{"formula": "intermetallic IrAuIn4", "sg": "R-3m, #166", "case": "(11-20) face, 9.2 Å thick film", "xc": "PET-MAD-S 1.6 (machine-learned potential)", "surface energy per unit area [J/m2]": 0.91}
{"formula": "rock-salt TiN", "sg": "Fm-3m", "case": "(110) surface, 10.5 Å film", "xc": "BLYP", "remark": "doubtful: it includes the strain energy of another functional's geometry", "surface energy per unit area [J/m2]": 2.24}
{"formula": "MnP-type palladium monosilicide", "sg": "Pnma, #62", "case": "(001) face, 12.3 Å thick film", "xc": "DFT (PBE)", "surface energy per unit area [J/m2]": 1.52}
{"formula": "fcc rhodium", "case": "(111) face, 10.9 Å thick film", "xc": "revPBE", "remark": "doubtful: it includes the strain energy of another functional's geometry", "surface energy per unit area [J/m2]": 1.82}
{"formula": "intermetallic NiCuAl", "sg": "Imm2, #44", "case": "(110) face, 10.5 Å thick film", "xc": "DFT (PBEsol)", "remark": "doubtful: it includes the strain energy of another functional's geometry", "surface energy per unit area [J/m2]": 1.66}
{"formula": "NiB", "sg": "Cmcm", "case": "(001) surface, 8.9 Å film", "xc": "PET-OMat-S (machine-learned potential)", "surface energy per unit area [J/m2]": 2.41}
{"formula": "tin monosulfide (SnS)", "sg": "Pnma, #62", "case": "(110) face, 7.5 Å thick film", "xc": "PET-OMAD-S (machine-learned potential)", "surface energy per unit area [J/m2]": 0.37}
{"formula": "L10 AuAg", "sg": "P4/mmm", "case": "(101) surface, 7.2 Å film", "xc": "PW91", "remark": "doubtful: it includes the strain energy of another functional's geometry", "surface energy per unit area [J/m2]": 0.71}
{"formula": "zirconium germanate (ZrGeO4)", "sg": "C2/m, #12", "case": "(100) face, 16.9 Å thick film", "xc": "r2SCAN meta-GGA", "surface energy per unit area [J/m2]": 0.68}
{"formula": "tellurium-I", "case": "(10-11) face, 8.4 Å thick film", "xc": "PBE+D3(BJ)", "remark": "doubtful: it includes the strain energy of another functional's geometry", "surface energy per unit area [J/m2]": 0.77}
{"formula": "Zn2SeS", "sg": "Pmn21", "case": "(100) surface, 5.8 Å film", "xc": "DFT (PBE)", "remark": "doubtful: it includes the strain energy of another functional's geometry", "surface energy per unit area [J/m2]": 0.39}
{"formula": "AgIn", "sg": "P-6m2", "case": "(11-20) surface, 6.4 Å film", "xc": "PET-MAD-S 1.6 (machine-learned potential)", "surface energy per unit area [J/m2]": 0.56}
{"formula": "chalcopyrite AgInSe2", "sg": "I-42d", "case": "(110) surface, 10.7 Å film", "xc": "PET-MAD-S 1.6 (machine-learned potential)", "surface energy per unit area [J/m2]": 0.33}
{"formula": "MgHf2O5", "sg": "Cmcm", "case": "(010) surface, 10.4 Å film", "xc": "DFT (PBE)", "surface energy per unit area [J/m2]": 1.66}
{"formula": "wurtzite aluminum arsenide", "sg": "P63mc, #186", "case": "(11-20) face, 6.1 Å thick film", "xc": "DFT (PBE)", "surface energy per unit area [J/m2]": 0.68}
{"formula": "intermetallic RuAl2", "sg": "I4/mmm, #139", "case": "(100) face, 12.5 Å thick film", "xc": "DFT (PBE)", "remark": "doubtful: it includes the strain energy of another functional's geometry", "surface energy per unit area [J/m2]": 2.45}